DFT results

crystal & case & functional & remark & result \\
\hline
S substituting for Mo at the coincidence interface of tetragonal MoSi2(110) with bcc Ta(110) & one solute atom per 1.06 nm², matched at 3:7 surface cells, rotated by 24.7°, Ta strained by 1.4% and -3.1% & r2SCAN & not checked against measurements; an idealized interface, with no sites tried inside the Ta; the conductor would break within itself first & free-surface segregation energy from a substitutional site in bulk MoSi2 (negative if bound) (solute on the Ta fracture surface) -7.95 eV \\
chlorine on Mo sites in the tetragonal MoSi$_{2}$(110) / N-terminated TiN(111) coincidence interface & one solute atom per 0.71 nm², with TiN strained 0.9% and 0.6% to fit a 4:9 surface-cell match at 0.1° rotation & r2SCAN & not checked against measurements; an idealized interface, with no sites tried inside the TiN; the fracture surfaces are metastable & substitutional-solute segregation energy to the MoSi$_{2}$ fracture surface from bulk MoSi$_{2}$ (negative for favorable segregation) -10.70 eV \\